{"compound": "Pb3SeO6", "space_group": "R-3", "system": "on the lattice of Ba3SeO6", "method": "PBEsol", "average electron effective mass [m_0]": 0.45}
{"compound": "NaGaSTe", "space_group": "Ima2", "system": "at 4.5 GPa", "method": "HISS+SOC", "average electron effective mass [m_0]": 0.29}
{"compound": "HgZnO2", "space_group": "R-3m", "system": "-2.4% biaxial strain in the (10-10) plane", "method": "PBEsol", "remark": "doubtful: a label or description may not fit the structure that was computed", "average electron effective mass [m_0]": 0.44}
{"compound": "Ca3O4Pb", "space_group": "#221", "method": "LDA", "average electron effective mass [m_0]": 0.71}
{"compound": "chalcopyrite zinc germanium diphosphide", "system": "-1.5% biaxial strain in the (110) plane", "method": "GAM", "remark": "doubtful", "average electron effective mass [m_0]": 0.26}
{"compound": "Pb2SSnSrTe3", "space_group": "#6", "system": "on the lattice of CaPb2SnTe3S", "method": "PBEsol", "remark": "doubtful", "average electron effective mass [m_0]": 0.16}
{"compound": "RbLiGeF6", "space_group": "P312", "method": "mBEEF", "average electron effective mass [m_0]": 0.67}
{"compound": "Ba2MgMoO6", "space_group": "Fm-3m", "method": "PBEsol", "average electron effective mass [m_0]": 1.03}
{"compound": "alpha-diboron trioxide", "method": "LDA", "average electron effective mass [m_0]": 1.64}
{"compound": "Sc2VAsO8", "space_group": "Amm2", "system": "on the lattice of Sc2NbVO8", "method": "PBEsol", "average electron effective mass [m_0]": 1.74}
{"compound": "C12H12N2Te2", "space_group": "#2", "method": "HSE06+D3", "average electron effective mass [m_0]": 1.24}
{"compound": "wurtzite GaP", "space_group": "P63mc", "system": "at 6 GPa", "method": "LDA", "average electron effective mass [m_0]": 0.31, "observed": "GaP (F-43m) at ambient pressure: electron mass = 0.35 m_e (298 K)"}
{"compound": "Al2LiNaSe4", "space_group": "#121", "system": "on the lattice of LiAgAl2Se4", "method": "HSE06", "average electron effective mass [m_0]": 0.23}
{"compound": "Ba3F8O6PbW2", "space_group": "#1", "system": "on the lattice of Ba3CaW2O6F8", "method": "mBJ", "remark": "doubtful", "average electron effective mass [m_0]": 2.38}
{"compound": "germanium(IV) oxide (GeO2)", "space_group": "#61", "method": "PBEsol", "average electron effective mass [m_0]": 0.23}
{"compound": "Ba2BiO2Te3Y", "space_group": "#8", "system": "on the lattice of Ba2ScBiO2Te3", "method": "r2SCAN", "average electron effective mass [m_0]": 0.73}
{"compound": "TiSHCl", "space_group": "R3m", "system": "+0.8% biaxial strain in the (0001) plane", "method": "rVV10", "average electron effective mass [m_0]": 1.85}
{"compound": "CH3PbNO", "space_group": "#62", "method": "r2SCAN+D3(BJ)", "average electron effective mass [m_0]": 0.89}
{"compound": "Br4CsLi2Rb", "space_group": "#44", "method": "vdW-DF-C09", "average electron effective mass [m_0]": 0.37}
{"compound": "C16H48Ge4Tl2P2", "space_group": "P-1", "method": "r2SCAN+rVV10", "average electron effective mass [m_0]": 0.54}
{"compound": "PbS2Zn", "space_group": "#156", "system": "at 2 GPa", "method": "LDA", "average electron effective mass [m_0]": 0.41}
{"compound": "Ac2HfN2S2", "space_group": "#139", "method": "r2SCAN", "average electron effective mass [m_0]": 0.41}
{"compound": "O8Si3Ti", "space_group": "#10", "system": "+0.5% biaxial strain in the (001) plane", "method": "r2SCAN", "remark": "doubtful", "average electron effective mass [m_0]": 1.20}
{"compound": "Al2BaO6Ti", "space_group": "#121", "method": "r2SCAN", "remark": "doubtful: two programs disagree under PBEsol", "average electron effective mass [m_0]": 1.55}